First-principles data

formula  space group  case  theory  remark  result
Ba2ZrTiO6  P4mm  -  DFT (PBE)  -  largest normal-mode wavenumber at the simulation cell's Brillouin-zone center 725.1 1/cm
TiTaNbC3  I4mm  (110) surface, 6.7 Å film  DFT (PBEsol)  doubtful: it includes the strain energy of another functional's geometry  surface energy σ 1.77 J/m2